First-principles data

- the reaction IrO2* → IrO* + O* on Ir(100): RPBE//rev-vdW-DF2 (remark: this method puts whole depositions too far uphill) reaction energy for separately adsorbed reactants and products -0.90 eV
- initially bare Si₀.₅Ge₀.₅(100)-p(2×2) with buckled dimers after adsorption of 3.3 O per nm², reaction H2O(g) → O(surface) + H2(g), surface unit cell of 1.23 nm²: RPBE//r2SCAN+rVV10 (remark: r2SCAN+rVV10 missed its lab check on metals; a rebuilt layer, which a real surface needn't reach; one random arrangement of the alloy) mean energy change of the reaction on going from zero to this coverage -0.93 eV
- amorphous phase of In-Ga-Zn-O with 3:2:1 cation stoichiometry, Zn atom (bonded to 4 O; to 5 O without the defect; 3.54 Å from the defect) at interstitial H (charge -1; as H on metal; nearest metals Zn at 1.6 Å, In at 1.9 Å, In at 2.8 Å, Ga at 3.1 Å and In at 3.4 Å): r²SCAN (remark: such values missed their lab check; a learned potential made the glass; usually not the lowest form at this charge; includes a lasting rearrangement of the glass) C_Q (e²qQ/h) of ⁶⁷Zn 20.3 MHz, electric-field-gradient (EFG) asymmetry η 0.85
- the reaction Pt(CH3)2(cod)(g) + CH3CH2OH(g) → Pt(s) + cod(g) + CH3CHO(g) + 2 CH4(g), cod: 1,5-cyclooctadiene: optB88-vdW//rev-vdW-DF2 (remark: this method missed its lab check, putting depositions too far uphill) ΔE_rxn (electronic) -0.90 eV, ΔG at 200 °C with each gas at 1 bar -2.48 eV, ΔG at 300 °C with each gas at 1 bar -2.78 eV, ΔG at 400 °C with each gas at 1 bar -3.07 eV
- AlH(CH₃) adsorbed on the mixed aluminum/cobalt-terminated (110) face of CoAl already covered with 6.6 chlorine atoms per square nanometer, 0.91 nm² surface supercell: rev-vdW-DF2 (remark: this method missed its lab check on clean surfaces; a bond is so stretched that an adsorbate may be little more than its pieces; an adsorbed state may be short-lived) reaction energy for formation from Al(s) and CH₄(g) -1.32 eV, change in E_ads with respect to the pristine surface (positive = less strongly bound) 0.22 eV
- ferroelectric lithium metaniobate (R3c, rhombohedral), Ir_Li center: HSE (remark: spin-orbit coupling matters here, and is left out; less sure for a partly filled d or f shell; an unsure finite-size correction; the carriers may be the host's own; a charge may not be stable; the host's gap is unsure) E(+6/+5) - E_VBM 0.37 eV, E_CBM - E(+6/+5) 4.76 eV
- α-cristobalite SiO2(101) with 4.9 single silanols per nm², Zn atom (in C6H18SbSi2Zn; bonded to Sb, and to O of the surface) of the adsorbed product of the step O-ZnCl* + Sb(SiMe3)3 → O-Zn(Sb(SiMe3)2)* + SiMe3Cl (earlier: ZnCl2 binds at O-H and loses Cl as HCl), coverage 0.61 per nm²: PBEsol ΔSCF on r2SCAN+rVV10 geometries (remark: its lab check passed, but had no case like this; its calibration, in a metal, may not carry over; the product may have lower forms; less sure, as electrons probably drifted into a level that the hole pulls down) Zn 2p3/2 core ionization energy (relative to the vacuum level of the surface with no adsorbate, calibrated using one experimental peak) 1027.75 eV
- S at the Σ5 (210)[001] symmetric tilt boundary in body-centred cubic W, substitutional (W replaced), solute loading 1.11 atoms per nm²: PBEsol + SOC + Landauer transport (remark: the same calculation in r2SCAN missed its lab check on pure metals' clean boundaries; may not be converged) solute-induced increase in specific grain boundary resistance 0.020 fΩ m², area-normalized resistance 1.61 fΩ m², mean electron reflection probability 56.0 %, G/A (Landauer) 0.3486 ×10¹⁵ S/m²
- gallium mononitride (GaN), (Al_Ga–Li_Ga) defect complex, charge -2, atom: Al with 4 N at 1.82 to 1.91 Å, part of the defect: HSE06 ΔSCF on r2SCAN geometries (remark: such values missed their lab check, which had only other elements) Al 2p XPS chemical shift vs. Al on the Ga site (q = 0) -1.04 eV
- amorphous phase of In-Ga-Zn-O with 2:1:3 cation stoichiometry, Zn atom (bonded to 4 O at 1.98 to 2.09 Å), pristine structure from quench run 7: r2SCAN with semicore states (remark: such values missed their lab check; a learned potential made the glass) C_Q (e²qQ/h) of ⁶⁷Zn -19.4 MHz
- sapphire (aluminum(III) oxide), (Cl_O–V_Al) defect complex, energetically preferred configuration in each charge state: DD-r2SCAN (remark: the spin is unsure; not checked against measurements) acceptor ionization energy (0/−1) 2.47 eV, ∂(ε(0/-1) − E_VBM)/∂P 8 meV/GPa, pressure coefficient of EC − ε(0/-1) 42 meV/GPa
- nonpolar layered hexagonal Al₀.₇₅Sc₀.₂₅N with its layers held flat and silicon substituting for 8.33% of the cations and carbon for 8.33% of the anions, fully relaxed Al₃₂Sc₁₂Si₄C₄N₄₄ supercell, one special quasi-random structure: DFT-LDA (remark: not checked against measurements) a lattice parameter 3.362 Å, lattice constant c 4.242 Å
- amorphous phase of In-Ga-Zn-O with 1:2:1 cation stoichiometry, O atom (neighbours Ga at 2.00 Å (which has 6 O), Zn at 2.02 Å (4 O), In at 2.19 Å (6 O), In at 2.19 Å (5 O)), pristine structure from quench run 8: LAK ΔSCF on r2SCAN geometries (remark: not checked against measurements; a learned potential made the glass) EB(O 1s) − ⟨EB(O 1s, defect-free film)⟩ -0.27 eV
- W on Ga's site with added H near the interface of amorphous Al2O3 on β-Ga2O3(-201), interface 1, 2.3 Å deep in β-Ga₂O₃: HSE (remark: one site in one model; the passivant doesn't stay bonded at the defect; its depth differs with its charge; this method missed its lab check) isotropic part of the 183W hyperfine tensor at the atom with the largest spin, charge state +1 -131.1 MHz
- missing oxygen atom near the interface of o-HfO₂(100) on a-Al₂O₃, site with 2 Al and 2 Hf neighbors in amorphous Al₂O₃, 0.1 Å away from interface 2: HSE (remark: one site in one model; the glass itself may hold the carrier; this method missed its lab check) ε(-1/-2) − E_VBM, a-Al₂O₃ 4.98 eV, (-1/-2) charge transition level below the CBM of amorphous Al₂O₃ 0.46 eV
- clean Si-Co-Si trilayer-terminated CoSi₂(111), Cl atom (in Cl2OW; bonded to W, and to Si and Co of the surface) of reacted WOCl4 (split into Cl2OW (on Co and Si), Cl (on Si) and Cl (on Co and Si)), surface coverage 0.91 nm⁻²: r2SCAN on r2SCAN+rVV10 geometries (remark: other products may be lower) Cl Bader charge (ground state) -0.61 e, Bader charge of Cl with the core hole (hole charge included) -0.08 e, core-hole-induced increase in the adsorbate's Bader electron count (overestimates CT) 0.66